First-principles data

Task: estimate the transition-state theory on RPBE//r²SCAN+rVV10 result for the reaction Si2H5* → SiH2* + SiH3* (decomposition of an adsorbed fragment; the group's SiH3 moves to a surface Si atom that is three or more bonds from its site, and its Si atom bonds to a surface Si atom that is two bonds from its site) at the two atoms of one dimer (Si-Si2H5 and Si-H) on Si(001) 2×1 surface without co-adsorbates (in-plane supercell area 2.36 nm²) (remark: r2SCAN+rVV10 missed its lab check on barriers; a state with two lone dangling bonds may have a lower, spin-polarized form; other bonds change too; the reference surface relaxed to a lower form).
Answer: log10 of the rate coefficient for crossing the barrier, in s⁻¹, at 400 °C 1.4, log10 of the rate coefficient for crossing the barrier, in s⁻¹, at 600 °C 3.9, log10 of the rate coefficient for crossing the barrier, in s⁻¹, at 800 °C 5.5 and log10 of the rate coefficient for crossing the barrier, in s⁻¹, at 1000 °C 6.7

Q: What does PBEsol ΔSCF on r²SCAN+rVV10 geometries give for a surface Cu atom (bonded to O, and to N of the adsorbate; 0.4 Å below the adsorbate-free surface's top heavy atom) beside reacted SiH2(NEt2)2 (split into C8H21N2Si (on Cu and O) and H (on Cu)) on pristine Cu2O(111) (adsorbed at an areal density of 0.81/nm²) (remark: its lab check passed, but had no case like this; another termination may be more stable; the surface is metastable, as it has a lower form; includes a rearrangement of the slab; its calibration, in a metal, may not carry over; other products may be lower; less sure for a transition metal in a compound)?
A: The Cu 2p3/2 core-level binding energy (CLBE, from the surface's pre-adsorption vacuum level, aligned to one measured peak) is 938.00 eV.

Task: estimate the DFT (r2SCAN) result for Si on Ge's site at the perfect screw dislocation in Ge [Fd-3m] (Burgers vector 1/2⟨110⟩, line along ⟨110⟩, core structure: glide set, reconstructed with a double period, one defect per 16.1 Å of line).
Answer: distance between silicon and its closest atom in the bulk, charge 0 2.42 Å, q_Löwdin(Si), bulk, defect charge 0 0.13 e and relaxation volume Ω_rel in the bulk for charge state 0 -3.3 Å^3

Q: What does r²SCAN ΔSCF on HSE06 geometries give for an O atom (bonded to 2 Si at 1.60 Å with an angle of 156°; 2.9 Å from the defect's centre; 4.6 Å into the amorphous SiO2 from the other interface) at an O dangling bond (backed by one Si) with F in place of the O (charge 0; 5.4 Å into the amorphous SiO2 from the interface) in a stack of model structure 3 for the SiO2-on-Si(001) system (remark: atoms' shifts narrowly missed their lab check; one small model of the interface)?
A: The EB − ⟨EB⟩ for O 1s (average taken inside the amorphous SiO2 without the defect) is -0.11 eV.

Q: What does DFT (r2SCAN) give for a substitutional copper impurity at the yttrium site in cubic Y2O3 [#206] (-2 charge state, on the yttrium site with 6 oxygen neighbors between 2.25 and 2.33 Å) (remark: such values missed their lab check, which had only other elements)?
A: The Y 3d core-electron binding energy shift ΔCEBE referenced to defect-free bulk (initial-state model, mean of 2 atoms at a distance of 3.3 Å from the defect centre) is -0.53 eV, the initial-state Y 3d core-level binding energy shift relative to the pristine crystal for an atom 3.5 Å from the defect center is -0.61 eV, the initial-state Y 3d BE shift vs. pristine bulk (one atom at 3.6 Å from the defect center, lower-valued of 2 distinct environments there) is -0.70 eV, the initial-state Y 3d core-level binding energy shift relative to the pristine crystal, averaged over 2 atoms at 3.6 Å from the defect center (higher value of 2 inequivalent site types at that distance) is -0.47 eV, the initial-state Y 3d core-level binding energy shift relative to the pristine crystal for an atom 3.8 Å from the defect center is -0.85 eV and the initial-state Y 3d core-level binding energy shift relative to the pristine crystal for an atom 4.0 Å from the defect center is -0.74 eV.

Q: What does hybrid DFT (HSE06) give for the indium vacancy near the interface between Al2O3 and As-terminated In0.5Ga0.5As(001) (interface 2 (lower, As-terminated In0.5Ga0.5As (001) vs Al2O3), 8.4 Å into In0.5Ga0.5As, site with 4 As bonds) (remark: one site in one model)?
A: The net magnetic moment (spin only) in charge state -2 is 1 μB, the nearest As–As spacing across the vacancy for q = -2 is 3.38 Å and the maximum Hirshfeld spin moment on a single atom (As), charge state -2 is 0.41 μB.

Task: estimate the DFT (r2SCAN) result for an O atom (bonded to 1 In and 3 Zn; 3.93 Å from the defect) at interstitial H (charge +1; as a hydroxyl; nearest metals Zn at 2.2 Å, Zn at 2.3 Å, Zn at 2.4 Å, Zn at 2.5 Å and Zn at 2.6 Å) in a-InZnO (In:Zn = 1:5) (remark: such values missed their lab check; a learned potential made the glass).
Answer: ¹⁷O quadrupole coupling C_Q (eQV_zz/h) 0.47 MHz and quadrupolar asymmetry parameter ηQ 0.36

Task: estimate the PBE0-D3(BJ)/SMD//B3LYP-D4 result for the aqueous cleavage of the Si-O bond of Si(OSi(OH)3)(OH)2-OSi(OH)3 (a cluster model of SiO2) by water (helped by H3PO4) (3 additional explicit water molecules, 1 M etchant, associative pathway, not the lowest path found) (remark: this method missed its lab check).
Answer: ΔG‡ at 25 °C (maximum rise in G from the reactants or any prior minimum) 80.6 kJ/mol